r2SCAN+rVV10 predicts that the band of the wag of CH2 bonded to C and N (mixed with the umbrella of CH3 bonded to C; 2 modes per cell) at the reacting site after the step O-H* + SiMe3(NEt2) → O-SiMe2(NEt2)* + CH4 on a-SiO2 terminated by OH at an areal density of 4.1 nm⁻² (1.5 nm² surface cell) (remark: such values missed their lab check in r2SCAN+rVV10; one small patch, and a learned potential made the glass; the product may have lower forms) has an ω_harm (lowest mode of the band) of 1375 1/cm and a harmonic wavenumber of the highest mode in the band of 1401 1/cm.